First-principles data

r2SCAN+U gives Mg30CoMnO32 in P4/mmm, no. 123 a formation energy of -2.95 eV/atom.

r²SCAN gives SrY2Mg3 in P4/mmm, no. 123 a formation energy of -0.08 eV/atom.

r2SCAN+rVV10 gives Y4Cu3Bi8 in P-4m2, no. 115 a formation energy of -0.54 eV/atom.

r²SCAN predicts that La5Au2Ge2 in Cmce, no. 64 has a formation energy of -0.84 eV/atom.

r2SCAN+rVV10 gives C14H15N3O4S in P-1 a formation energy of -0.18 eV/atom.

r²SCAN gives Cr2C in P-3m1 a formation energy of 0.08 eV/atom.

r²SCAN gives BiSnF5 in Cm a formation energy of -2.46 eV/atom.

r2SCAN+rVV10 predicts that Cs2GeI2Br4 in I4/mmm, no. 139 has a formation energy of -1.18 eV/atom.

r²SCAN gives K2VO2(PO4) in P2_1/c, no. 14 a formation energy of -2.51 eV/atom.

r2SCAN+U predicts that TbNi(SO4)(OH)3 in Pnma, no. 62 has a formation energy of -1.94 eV/atom.

r²SCAN predicts that Y4CuSn8 in Pmm2, no. 25 has a formation energy of -0.58 eV/atom.

r²SCAN gives Mg14GaSi in Amm2, no. 38 a formation energy of 0.02 eV/atom.

r²SCAN predicts that Nb2MoRh9 in P4/mmm, no. 123 has a formation energy of -0.45 eV/atom.

r2SCAN+rVV10 predicts that Y4SnSb3 in Pm-3m, no. 221 has a formation energy of -1.21 eV/atom.

r²SCAN predicts that Ba4Sr3Ca2 in C2/m, no. 12 has a formation energy of 0.00 eV/atom.

r2SCAN+rVV10 predicts that BaSrSn2Se4 in P2/m, no. 10 has a formation energy of -1.35 eV/atom.